First-principles data

| Formula | Symmetry | Case | measured | Method | Remark | Result |
|---|---|---|---|---|---|---|
| (11-20)-oriented TiBi2AlO6 surface | R-3, rhombohedral | t_film = 5.5 Å | - | PBEsol | doubtful: the gap is so narrow that the bands may be crossed or inverted | computed band gap Eg 0.1 eV |
| TiVSnS6 | Cm | sheet, 1 layer | - | PBE+D3(BJ) | - | formation energy from the elements -0.8 eV per atom |
| H4PF | P6_3mc, hexagonal | substitutional selenium impurity at the fluorine site, substitution level 1/6 | - | LDA | doubtful: it includes the strain energy of another functional's geometry | substitution energy E_sub 5.3 eV |
| (001)-oriented rock-salt TiC surface | - | t_film = 17.2 Å | TiC (Fm-3m): mean surface energy = 1.19 J/m² (face) | SevenNet-0 (machine-learned potential) | - | E_surf 1.9 J m⁻² |
| Ga | Cmce | neutral Ga interstitial, 32-atom cell, from the pure elements | - | SevenNet-0 (machine-learned potential) | doubtful: it relaxed to a cell whose proportions differ from the given one's by over 8% | E_form 0.6 eV |
| (111)-oriented Ba2Si surface | Fm-3m, cubic | t_film = 4.6 Å | - | PBE | doubtful: it includes the strain energy of another functional's geometry | E_surf 0.3 J m⁻² |
| GeSb2SeTe3 | - | neutral germanium vacancy in a sheet, 28-atom host supercell | - | PBEsol | doubtful | net spin magnetic moment per cell 0.226 Bohr magnetons; largest local magnetic moment (spin contribution) 0.040 Bohr magnetons |
| Hf2TiSnO8 | P2, monoclinic | - | - | PBE | - | shear modulus (VRH average) 46.48 GPa; Young's modulus E in the Hill approximation 127.8 GPa; Γ-point frequency of the computational cell's topmost phonon branch 776.2 cm^-1; energy relative to the composition-weighted average of HfTiO4 and HfSnO4 in their P2/c forms 9.531 meV atom⁻¹; νH 0.375; polycrystalline longitudinal elastic wave velocity vl 5.941 km s⁻¹ |